Simulation summary

HfAs (#160), Ta_Hf (site 2 of 2), 1-in-14 replacement / PBEsol / average DOS within approximately ±0.4 eV of the Fermi level: 0.371 states/eV per atom
MoSi2-type Au2Al(100) surface (#139), 8.3 Å thick film / HISS / average DOS within approximately ±0.2 eV of the Fermi level: 0.251 states/eV per atom
Pt5Ni4 (#12) / PET-OMat-S (machine-learned potential) / E_form: -0.07 eV/atom
Ga7Te10 (#155), Ti_Te (site 4 of 5), 1-in-20 replacement / HSE06 / cell parameter a: 14.23 Å / c lattice constant: 17.82 Å / avg. dopant–NN distance (3 neighbors): 2.733 Å / relative change in mean atomic volume: -5.914 %
Y6N5F (#12) / SevenNet-0 (machine-learned potential) / volume per atom: 14.8 Å³ per atom
anatase TiO2 (I41/amd), (110) surface, 5.3 Å film / HSE06 / computed bandgap: 4.42 eV; vs expt.: bulk TiO2 (anatase, I41/amd): band gap 3.2 eV (bulk value)
Fe2Al3 (I4/mmm), (001) surface, 21.4 Å film / LDA / net magnetic moment μ: 0.00 μ_B/atom
A15 Nb3Bi, Pb_Bi, 1-in-8 replacement / r2SCAN / average DOS within approximately ±0.4 eV of the Fermi level: 0.702 states/eV per atom
Pd2In3 (P-3m1), Cu substituting for In (11-fold site), 1 in 18 / r2SCAN / average DOS within approximately ±0.4 eV of the Fermi level: 0.308 states/eV per atom
Mg2VO4 (#227) / PBEsol / E_form: -2.63 eV/atom
BaAgSbSe3 (P21/m), (010) surface, 6.3 Å film / HSE06 / computed direct gap E_g,dir: 1.310 eV
ZnN6 (C2), Fe substituting for Zn, 1 in 4 / HSEsol (remark: doubtful) / computed largest eigenvalue gap in the neighborhood of the Fermi level: 3.405 eV
CaTi2Ir2(100) surface (#139), 4.2 Å thick film / TASK / average DOS within approximately ±0.2 eV of the Fermi level: 0.606 states/eV per atom
Co2NiAl3(11-20) surface (#156), 5.4 Å thick film / PBEsol / average nearest-neighbour interatomic distance: 2.336 Å / geometric slab thickness excluding atomic radii: 4.389 Å / minimum atomic pair distance r_min: 2.274 Å
La2AgSi3 (Fmmm), neutral Si vacancy (site 1 of 2), 24-atom cell / HSE06 / average DOS within approximately ±0.4 eV of the Fermi level: 0.421 states/eV per atom
GaBNP (#12), freestanding sheet, 1 monolayer / HISS+SOC / CBM depth below vacuum: 3.58 eV